1. CrNa$_{2}$KO$_{4}$ in #121, (100) facet, 14.4 Å film: HISS largest single-site spin moment (m$_{max}$) 0.870 μB
2. MnCu$_{4}$Se$_{4}$ in #121, (001) facet, 22.2 Å film: hybrid DFT (HSE06) largest single-site spin moment (m$_{max}$) 4.143 μB
3. WMn$_{2}$Ba$_{3}$O$_{9}$ in #164: BEEF-vdW largest single-site spin moment (m$_{max}$) 3.686 μB
4. VFeP$_{2}$O$_{8}$F$_{2}$ in #2: DFT (r2SCAN) largest single-site spin moment (m$_{max}$) 4.212 μB
5. AmCl$_{3}$ in #176: MVS largest single-site spin moment (m$_{max}$) 5.947 μB
6. Tl2MnSiSe4 in I-42m, (100) surface, 4.0 Å film: DFT-PBEsol (remark: not the ground state) largest single-site spin moment (m$_{max}$) 4.221 μB
7. UPO$_{4}$Cl in #63, (001) facet, 3.5 Å film: DFT (r2SCAN) largest single-site spin moment (m$_{max}$) 1.744 μB
8. NdTeCl, (001) film, about 8 Å thick: MS0 largest single-site spin moment (m$_{max}$) 2.671 μB